First-principles data

Compound; Symmetry; Functional; Heat of formation [eV/atom]
YSc2Al; P4/mmm; r²SCAN; -0.22
trigonal Al1 O3 Si1; P3̄1m; r2SCAN+rVV10; -2.98
orthorhombic B6 Ti5; Cmmm; r²SCAN; -0.95
cubic Ag1 Co1 Hf4; F4̄3m; r²SCAN; -0.12